Hf1 O4 Zr1(100) slab (space group I-4m2, #119), film thickness 8.0 Å | DFT-PBEsol | surface energy per unit area: 1.0 J/m²